wurtzite GaN, nitrogen-scandium pair (N(i)–Sc(Ga)), charge +1, spin 1, about Cs symmetry, nucleus: Ga with 4 N at 1.90 to 1.93 Å, 1.93 Å from the atom with the most spin / HSE06 (remark: the isotropic part lacks core polarization) / Fermi contact term for ⁶⁹Ga: 39.4 MHz / axial hyperfine coupling constant b of ⁶⁹Ga (with A∥ = a + 2b): 13.7 MHz